compound	space group	theory	result
Cu$_{2}$Te	C2/m, #12	r2SCAN+rVV10	C$_{44}$ 12.7 GPa; C$_{55}$ 11.8 GPa; C$_{66}$ 43.6 GPa; C$_{15}$ 9.8 GPa; C$_{25}$ -4.5 GPa; C$_{35}$ 0.6 GPa
Hg$_{4}$SeS$_{3}$	Pmn2$_{1}$, #31	r2SCAN+rVV10	rigidity modulus 12.7 GPa; tensile modulus 35.4 GPa; transverse contraction ratio 0.40; density ρ 7.68 g/cm³; K 56.3 GPa; universal anisotropic index 0.33
Cs2Rb2ZnP2	R-3m	r2SCAN+rVV10	main component V$_{zz}$ of the EFG tensor at Cs -0.74 ×10²¹ V/m²; asymmetry parameter of the electric field gradient at Cs 0.00; absolute value of the nuclear quadrupole coupling constant of cesium 0.062 MHz; highest ν$_{NQR}$(Cs) 0.013 MHz; main component V$_{zz}$ of the EFG tensor at Rb 7.01 ×10²¹ V/m²; asymmetry parameter of the electric field gradient at Rb 0.00
triclinic KRhH₂Cl₈	#2	r2SCAN+rVV10	conduction-band effective mass 4.60 m_0
BaGeReO$_{6}$	P312, #149	r²SCAN	conduction-band effective mass 4.60 m_0
ScTa$_{2}$C$_{2}$	C2/c, #15	r²SCAN	shortest Ta–C distance 2.09 Å; shortest Sc–C distance 2.27 Å
Ba2Pd6InSb	R-3m	r²SCAN	n(Ba 5p) per atom summed over filled states 6.0; occupied Ba 5p band center relative to the Fermi level -13.76 eV; n(Pd 4d) per atom summed over filled states 9.5; occupied Pd 4d band center relative to the Fermi level -2.41 eV; n(In 5s) per atom summed over filled states 1.2; occupied In 5s band center relative to the Fermi level -5.95 eV
Ca$_{6}$PtAu$_{5}$	Cmmm, #65	r²SCAN	V/N 22.9 Å^3/atom